Simulation summary

transition-state theory on rev-vdW-DF2//r²SCAN+rVV10 gives the reaction MoO2Cl2 → MoO2Cl2* (between the inhibitors) at a full inhibitor layer of butanoic acid (bound by nPrCOOH → C4H7O2* + ½ H2; 5.6 per nm²), less one molecule per cell, on bare TiN(100) (1.78 nm² cell, gas at 10 Pa) (remark: not checked against measurements; from a constrained structure, not a true saddle; the top may be a constrained point on the way into the layer; with estimated vibrations) a log10 of the reverse rate constant in s⁻¹ (400 °C) of 4.3.

transition-state theory on r²SCAN+rVV10 predicts that the reaction Hf(NMe2)4 → C8H23HfN4* + H* (by C-H scission; Hf(NMe2)4 = tetrakis(dimethylamido)hafnium) at a full inhibitor layer of 1,3-diisopropylimidazol-2-ylidene (bound by IiPr → IiPr*; 1.3 per nm²), less one molecule per cell, on clean (111) surface of copper (10 Pa gas pressure, 1.48 nm² cell) (remark: not checked against measurements; an unconfirmed saddle; no path to this product was searched; with estimated vibrations) has a log10 of the reverse rate constant in s⁻¹ (250 °C) of 7.2.